Simulation summary

Formula & Symmetry & Case & Functional & Result \\
\hline
LiAuCl$_4$ (lithium gold chloride) & #15 & 197Au Mössbauer parameters & r2SCAN meta-GGA & ΔE$_Q$(Au) 0.17 mm/s; principal component of the electric field gradient at the gold site 1.55 ×10²¹ V/m²; gold electric field gradient (EFG) asymmetry parameter 0.46 \\
SnZn$_2$Ir$_2$RhY$_3$ & #38 & 193Ir Mössbauer parameters & r2SCAN meta-GGA & ΔE$_Q$(Ir) 4.27 mm/s; principal component of the electric field gradient at the iridium site 27.1 ×10²¹ V/m²; iridium electric field gradient (EFG) asymmetry parameter 0.37 \\
intermetallic Mn$_2$Ni$_9$Ir & #123 & 193Ir Mössbauer parameters & r2SCAN meta-GGA & ΔE$_Q$(Ir) -0.07 mm/s \\
intermetallic Pt$_3$CuAu$_2$ & #164 & 197Au Mössbauer parameters & r2SCAN meta-GGA & ΔE$_Q$(Au) -0.07 mm/s \\
Sr2Ir2ZnGa & Ibam & 193Ir Mössbauer spectrum & r2SCAN meta-GGA & ΔE$_Q$(Ir) 0.31 mm/s; principal component of the electric field gradient at the iridium site 1.76 ×10²¹ V/m²; iridium electric field gradient (EFG) asymmetry parameter 0.96 \\
DyIrSi & Pnma & 193Ir Mössbauer spectrum & r2SCAN meta-GGA & ΔE$_Q$(Ir) -2.49 mm/s; principal component of the electric field gradient at the iridium site -14.1 ×10²¹ V/m²; iridium electric field gradient (EFG) asymmetry parameter 0.96 \\
intermetallic Sr$_2$Au$_6$Zn$_3$ & #167 & 197Au Mössbauer parameters & r2SCAN meta-GGA & ΔE$_Q$(Au) 2.22 mm/s; principal component of the electric field gradient at the gold site 19.3 ×10²¹ V/m²; gold electric field gradient (EFG) asymmetry parameter 0.72 \\
CaRh$_2$IrC (calcium rhodium iridium carbide) & #123 & 193Ir Mössbauer parameters & r2SCAN meta-GGA & ΔE$_Q$(Ir) -2.46 mm/s; principal component of the electric field gradient at the iridium site -16.0 ×10²¹ V/m²; iridium electric field gradient (EFG) asymmetry parameter 0.00 \\
Sr3Cu2IrO9 & P-3m1 & 193Ir Mössbauer spectrum & r2SCAN meta-GGA & ΔE$_Q$(Ir) -0.06 mm/s; principal component of the electric field gradient at the iridium site -0.38 ×10²¹ V/m²; iridium electric field gradient (EFG) asymmetry parameter 0.00 \\
intermetallic La$_5$PdAu$_2$ & #55 & 197Au Mössbauer parameters & r2SCAN meta-GGA & ΔE$_Q$(Au) -3.24 mm/s; principal component of the electric field gradient at the gold site -29.1 ×10²¹ V/m²; gold electric field gradient (EFG) asymmetry parameter 0.55 \\
Ca5Ir2Zn5 & C2/m & 193Ir Mössbauer spectrum & r2SCAN meta-GGA & ΔE$_Q$(Ir) 2.41 mm/s; principal component of the electric field gradient at the iridium site 15.2 ×10²¹ V/m²; iridium electric field gradient (EFG) asymmetry parameter 0.42 \\
Ba$_6$AuBi$_2$I$_3$ (barium gold bismuth iodide) & #12 & 197Au Mössbauer parameters & r2SCAN+rVV10 & ΔE$_Q$(Au) 4.93 mm/s; principal component of the electric field gradient at the gold site 46.3 ×10²¹ V/m²; gold electric field gradient (EFG) asymmetry parameter 0.13 \\
intermetallic YAu$_2$ZnAl & #119 & 197Au Mössbauer parameters & r2SCAN meta-GGA & ΔE$_Q$(Au) -1.96 mm/s; principal component of the electric field gradient at the gold site -18.5 ×10²¹ V/m²; gold electric field gradient (EFG) asymmetry parameter 0.04 \\
Ag$_5$AuF$_8$ (silver gold fluoride) & #82 & 197Au Mössbauer parameters & r2SCAN meta-GGA & ΔE$_Q$(Au) -2.31 mm/s; principal component of the electric field gradient at the gold site -21.8 ×10²¹ V/m²; gold electric field gradient (EFG) asymmetry parameter 0.00 \\
BaIrPdGe$_2$ (barium iridium palladium germanide) & #119 & 193Ir Mössbauer parameters & r2SCAN meta-GGA & ΔE$_Q$(Ir) 0.01 mm/s \\
SrAu & Cmcm & 197Au Mössbauer spectrum & r2SCAN meta-GGA & ΔE$_Q$(Au) 1.41 mm/s; principal component of the electric field gradient at the gold site 12.6 ×10²¹ V/m²; gold electric field gradient (EFG) asymmetry parameter 0.57 \\
intermetallic IrCu$_4$Zn & #65 & 193Ir Mössbauer parameters & r2SCAN meta-GGA & ΔE$_Q$(Ir) -1.45 mm/s; principal component of the electric field gradient at the iridium site -9.30 ×10²¹ V/m²; iridium electric field gradient (EFG) asymmetry parameter 0.21 \\
La$_4$IrS$_3$ (lanthanum iridium sulfide) & #139 & 193Ir Mössbauer parameters & r2SCAN+rVV10 & ΔE$_Q$(Ir) 7.06 mm/s; principal component of the electric field gradient at the iridium site 45.8 ×10²¹ V/m²; iridium electric field gradient (EFG) asymmetry parameter 0.00 \\
intermetallic ZrIrPtZn & #119 & 193Ir Mössbauer parameters & r2SCAN meta-GGA & ΔE$_Q$(Ir) 1.15 mm/s; principal component of the electric field gradient at the iridium site 7.49 ×10²¹ V/m²; iridium electric field gradient (EFG) asymmetry parameter 0.00 \\
intermetallic Li$_2$AuSn$_2$ & #141 & 197Au Mössbauer parameters & r2SCAN meta-GGA & ΔE$_Q$(Au) 0.06 mm/s; principal component of the electric field gradient at the gold site 0.54 ×10²¹ V/m²; gold electric field gradient (EFG) asymmetry parameter 0.00 \\
intermetallic BaSrAuAl & #160 & 197Au Mössbauer parameters & r2SCAN+rVV10 & ΔE$_Q$(Au) 2.94 mm/s; principal component of the electric field gradient at the gold site 27.7 ×10²¹ V/m²; gold electric field gradient (EFG) asymmetry parameter 0.00 \\
ErAuSn & P63mc & 197Au Mössbauer spectrum & r2SCAN meta-GGA & ΔE$_Q$(Au) 0.30 mm/s; principal component of the electric field gradient at the gold site 2.81 ×10²¹ V/m²; gold electric field gradient (EFG) asymmetry parameter 0.00 \\
intermetallic CoRuIr & #44 & 193Ir Mössbauer parameters & r2SCAN meta-GGA & ΔE$_Q$(Ir) -0.93 mm/s; principal component of the electric field gradient at the iridium site -6.00 ×10²¹ V/m²; iridium electric field gradient (EFG) asymmetry parameter 0.25 \\
intermetallic Pd$_3$AuGa$_4$ & #146 & 197Au Mössbauer parameters & r2SCAN meta-GGA & ΔE$_Q$(Au) 0.11 mm/s; principal component of the electric field gradient at the gold site 1.06 ×10²¹ V/m²; gold electric field gradient (EFG) asymmetry parameter 0.00 \\